DFT results

Q: What does optB88-vdW//rev-vdW-DF2 give for loss of one F atom from adsorbed AlHF2 to the surface, forming AlHF* and F*, on Al-terminated Al3Ti(110) (remark: this method puts whole depositions too far uphill)?
A: The ΔEr (each adsorbed species calculated separately) is 0.49 eV.

Task: estimate the unimolecular rate theory on ωB97M-V//PBE0-D3(BJ) result for gaseous Al(iPr-amd)Cl2 (10 Pa in 100 Pa of N2, iPr-amd: N,N'-diisopropylacetamidinate) (remark: this method missed its lab check on main-group rates).
Answer: log10 of the upper-bound overall first-order rate of one-step unimolecular decomposition in s⁻¹ at 100 °C -22.5, log10 of the upper-bound overall first-order rate of one-step unimolecular decomposition in s⁻¹ at 200 °C -14.1, log10 of the upper-bound overall first-order rate of one-step unimolecular decomposition in s⁻¹ at 300 °C -8.1, log10 of the upper-bound overall first-order rate of one-step unimolecular decomposition in s⁻¹ at 400 °C -3.9 and temperature for an upper-limit total one-step unimolecular decomposition rate of 0.01 s⁻¹ 455 °C

Task: estimate the HSE06 on r2SCAN geometries result for a Zn atom (neighbours O at 1.91, 1.92 and 2.00 Å; nearest metal Zn at 3.00 Å; 2.01 Å from the defect) at an O vacancy (charge +1; the missing O was bonded to 1 In and 3 Zn; nearest metals Zn at 1.9 Å, Zn at 2.0 Å, Zn at 2.4 Å, In at 2.6 Å and Zn at 3.1 Å) in In-Zn-O in the amorphous phase (In:Zn at. ratio 1:3) (remark: not checked against measurements; a learned potential made the glass; it may ionize in a larger cell; the isotropic part lacks core polarization; this form is never the stable one in HSE06).
Answer: Fermi contact term a_iso for ⁶⁷Zn 145 MHz, ⁶⁷Zn hyperfine principal value (smallest in magnitude) 137 MHz, ⁶⁷Zn hyperfine principal value (intermediate in magnitude) 139 MHz and ⁶⁷Zn hyperfine principal value (largest in magnitude) 159 MHz

Q: What does transition-state theory on rev-vdW-DF2//r2SCAN+rVV10 give for the reaction N-Ta(NtBu)(NEt2)2* + NH3 → N-Ta(NtBu)(NH2)(NEt2)* + HNEt2 (co-reactant's ligand exchange; following N-H* + Ta(NtBu)(NEt2)3 → N-Ta(NtBu)(NEt2)2* + HNEt2; the grafted Ta is bonded to one NH of the surface) on β-Si3N4(0001) with 6.0 surface NH2 and 6.0 surface NH species per square nanometre (surface supercell of 1.50 nm²) (remark: r2SCAN+rVV10 missed its lab check on barriers)?
A: The common logarithm of the barrier-crossing frequency per free site, in s⁻¹, from the gas at 1 Torr and 100 °C is -4.2, the common logarithm of the barrier-crossing frequency per free site, in s⁻¹, from the gas at 1 Torr and 200 °C is -2.9, the common logarithm of the barrier-crossing frequency per free site, in s⁻¹, from the gas at 1 Torr and 300 °C is -2.0, the common logarithm of the barrier-crossing frequency per free site, in s⁻¹, from the gas at 1 Torr and 400 °C is -1.3, the log10 k_ads→TS (k in s⁻¹) at 100 °C is 1.5 and the log10 k_ads→TS (k in s⁻¹) at 200 °C is 4.0.